Ag4HfSc in P4/mmm / r2SCAN / sizes of spin moments (with spin-orbit coupling, Hf) 0.18 μB
MnRb2Se6U2 in C2/m / r2SCAN+rVV10 / sizes of spin moments (with spin-orbit coupling, Mn) 4.45 μB / sizes of spin moments (with spin-orbit coupling, U) 1.92 μB / net spin moment (with spin-orbit coupling) 8.77 μB per formula unit
Cs2PbCuF6 in I4/mmm / r2SCAN+U / sizes of spin moments (with spin-orbit coupling, Cu) 0.79 μB
Ba2YbCmO6 in Fm-3m / r2SCAN / sizes of spin moments (with spin-orbit coupling, Yb) 0.89 μB / sizes of spin moments (with spin-orbit coupling, Cm) 4.86 μB / net spin moment (with spin-orbit coupling) 3.98 μB per formula unit